Calculated properties

Task: estimate the r2SCAN result for Pd1 Pt3 S4 [#69].
Answer: mean distance from Pd to its 4 nearest neighbours 2.333 Å

Task: estimate the PBEsol result for PdSeS [P21/c].
Answer: mean distance from Pd to its 4 nearest neighbours 2.381 Å